Computed values

DFT (r2SCAN) run on Li2Mg2TlGaO6 (C2) finished: shortest center-to-vertex distance in the Li coordination polyhedron = 2.078 Å, first-shell Li bond distance (max.) = 2.325 Å